According to PBEsol, Al2Ga3P3Sb2 [Imm2] has a mean electron effective mass of 0.19 electron masses.
According to HSE03, an atomically thin sheet of PtSnZrS6 [Cm] (2 layers) has a mean electron effective mass of 1.17 electron masses.